Calculated properties

LDA run on strontium scandium ruthenium oxide Sr2ScRuO6 [Fm-3m] (remark: not the ground state) finished: net moment = 0.14 μB/atom